Calculated properties

Calculations on the point defect Br(O) in antiperovskite Ba3SnO (space group #221) (site fraction 1/8) with DFT-HSE06 yield a net spin moment of the cell of 3 μB and a largest spin moment on one atom of 0.167 μB.